First-principles data

PBEsol ΔSCF on r²SCAN+rVV10 geometries run on clean TiN(100), surface Ti atom (bonded to 5 N and H, and to C of the adsorbate; 0.1 Å below the adsorbate-free surface's top heavy atom) beside intact adsorbed GaEt3, adsorption density 0.86 nm⁻² (remark: its lab check passed, but had no case like this; its calibration, in a metal, may not carry over) finished: core-level Ti 2p3/2 binding energy (from the Fermi level, calibrated to one measured line) = 454.82 eV
LAK ΔSCF on r²SCAN geometries run on metal-insulator-metal stack (amorphous HfO2, TiN(001) electrodes, O excess of 5.2 atoms/nm²), Ti atom (bonded to 5 O at 1.80 to 2.22 Å and 1 N at 2.29 Å; 3.4 Å from the defect's centre; 2.1 Å into the amorphous HfO2 from the electrode's outer plane) at Cl on N's site (in the electrode's outer plane) in a stack (remark: atoms' shifts narrowly missed their lab check; one small model of the interface; the stack has a lower, rebuilt form; includes a wider rearrangement of the stack; atoms move off their sites; a final state screened by an electron from the metal, up to 1 eV under the poorly screened one) finished: core-level Ti 2p3/2 binding energy (from the Fermi level, calibrated to one measured line) = 456.69 eV, core-level Ti 2p binding-energy shift (relative to the mean line inside the electrode without the defect) = 1.76 eV
PBEsol ΔSCF on r²SCAN+rVV10 geometries run on bare C54-TiSi2(001), surface Ti atom (bonded to 8 Si, and to F of the adsorbate; 0.1 Å above the adsorbate-free surface's top heavy atom; one of 2 alike) beside reacted hexafluorobutadiene (split into C4F3 (on Si and Ti) and 3 × F (on Ti)), coverage 0.64 per nm² (remark: its lab check passed, but had no case like this; the thin slab distorts; the surface is metastable, as it has a lower form; its calibration, in a metal, may not carry over; other products may be lower) finished: core-level Ti 2p3/2 binding energy (from the Fermi level, calibrated to one measured line) = 454.40 eV
r²SCAN ΔSCF on r²SCAN+rVV10 geometries run on clean anatase-TiO2(101) slab, surface Ti atom (bonded to 5 O, and to O of the adsorbate; 0.7 Å below the adsorbate-free surface's top heavy atom) beside intact adsorbed HCOOH, adsorption density 0.86 nm⁻² (remark: its calibration, in a metal, may not carry over; less sure for a transition metal in a compound) finished: core-level Ti 2p3/2 binding energy (from the vacuum level of the adsorbate-free surface, calibrated to one measured line) = 463.54 eV